{"formula": "BaLaPtTe3", "sg": "Cmcm, orthorhombic", "xc": "r2SCAN+rVV10", "colour parameter L*": 63, "CIELAB a* (+ red, − green)": -4, "CIELAB yellow-blue coordinate b*": -9, "C* value in CIELAB color space": 10}